Simulation summary

Formula	Space group	Theory	Remark	Largest atomic moment [μB]	Magnetisation [T]	Lead of parallel spins over the best other order [meV per magnetic atom]
NaEuPO4	C2/m, No. 12	r2SCAN meta-GGA	the magnetic order is undecided	6.73	0.88	0.0
Cs2NaVCl6	Fm-3m, No. 225	r2SCAN+rVV10	the magnetic order is undecided	1.73	0.09	1